DFT results

Calculations on Cu2 Na1 Se4 V1 (P-42m, #111) with DFT-HSE06 yield a formation energy of -0.75 eV per atom.
With DFT-PBEsol, we obtain for MnFeSi2 (P21) a formation energy of -0.59 eV per atom.
Calculations on Ti2MoNi (Fm-3m) with LAK (remark: doubtful: it includes the strain energy of another functional's geometry) yield a formation energy of -0.22 eV per atom.
Calculations on C10H8Cl2AuI2N2 (P-1, #2) with DFT-PBEsol (remark: doubtful: it includes the strain energy of another functional's geometry) yield a formation energy of -0.03 eV per atom.
Calculations on Nd1 Pd2 Sn2 (I4/mmm, #139) with mBEEF yield a formation energy of -0.83 eV per atom.
Calculations on ordered SrMgSi0.5Ge0.5 (Pmc21, #26) with vdW-DF3-opt1 (remark: doubtful: it includes the strain energy of another functional's geometry) yield a formation energy of -0.53 eV per atom.
Calculations on ordered ScTlTe1.75Se0.25 (R3m, #160) with PET-OMAD-S (machine-learned potential) yield a formation energy of -0.94 eV per atom.
Calculations on Cs4 Sb3 Tl1 (Pmm2, #25) with DFT-r2SCAN yield a formation energy of -0.52 eV per atom.